First-principles data

Formula	System	Method	Remark	Isotropic ²⁷Al HFCC [MHz]	²⁷Al dipolar hyperfine coupling b (A∥ = a_iso + 2b) [MHz]
AlN	complex formed by a Li atom occupying an Al lattice site and an O atom occupying a N lattice site (Li_Al–O_N), charge 0, spin 1/2, about Cs symmetry, nucleus: Al with 4 N at 1.87 to 1.91 Å, 1.89 Å from the atom with the most spin, mean of 2 alike	DFT-HSE06	the isotropic part lacks core polarization	-26.6	0.98